Compound, Space group, System, Theory, Result
Fe₂Co₂BC, Pm, -, GGA-PBEsol, total magnetic moment per atom 0.72 μ_B/atom
KCdI₃, Pm3̄m, -, GGA-PBEsol, cell volume per atom 40.3 Å3/atom
ordered W₀.₅Mo₀.₅Se₁.₂₅Te₀.₇₅, P3m1, uniaxially strained by -3% along [112̄0], rev-vdW-DF2, "E_strain 10.73 meV atom⁻¹; uniaxial stress (+ tensile, − compressive) -5.266 GPa"
InBPSb, R3m, at 3 GPa, optB88-vdW, cell volume per atom 22.0 Å3/atom